Formula, Symmetry, Method, Result
HMg₂NaO₇Se₂, "Pnma, #62", r²SCAN, e⁻ polaron eff. mass 6.2 mₑ
La₂O₅Se₂Ti₂, "C2/m, #12", r²SCAN, e⁻ polaron eff. mass 2.2 mₑ
SrCaPb, Pnma, r²SCAN, e⁻ polaron eff. mass 0.27 mₑ; m_pol (holes) 0.34 mₑ
AlBa₂H₇, "C2/c, #15", r²SCAN, e⁻ polaron eff. mass 2.9 mₑ; m_pol (holes) 4.5 mₑ